When the reaction Ru(CH2CHCHCH2)(CO)3* + O* → Ru(CH2CHCHCH2)(CO)2* + CO2* on Ru(0001) is calculated with optB88-vdW//rev-vdW-DF2 (remark: this method puts whole depositions too far uphill), the reaction energy at infinite separation of the adsorbed species is 1.49 eV.